Simulation summary

According to PBEsol, sodium hydride (NaH) (Fm-3m) has a length of lattice vector a of 4.792 Å, a density ρ of 1.449 g cm⁻³ and an average nearest-neighbor distance ⟨dNN⟩ of 2.396 Å. As measured, NaH (Fm-3m) has a = 4.89 Å (rock salt) and a density of 1.39 g/cm³ (cubic).
At the PET-OMat-S (machine-learned potential) level, MnCo4Ni3 (P-4m2) (-0.8% biaxial strain in the (100) plane) shows an average volume per atom of 11.0 Å3/atom.